Within DFT-LDA, a tellurium substitutional on bismuth (Te<sub>Bi</sub>) (site 1 of 2) in SiBi<sub>4</sub>Se<sub>7</sub> [P-3m1, No. 164] (1 in 12) (remark: doubtful: it includes the strain energy of another functional's geometry) is found to have a substitution energy of 1.66 eV.